Computed values

crystal  symmetry  functional  compression modulus [GPa]
Mg2GeSeBrCl3  No. 164  DFT (r2SCAN)  15